DFT results

compound & symmetry & case & theory & volume [Å³/atom] \\
\hline
CoCuAl$_{2}$ & I4/mmm & +2% [110] uniaxial strain & DFT-r2SCAN & 12.1 \\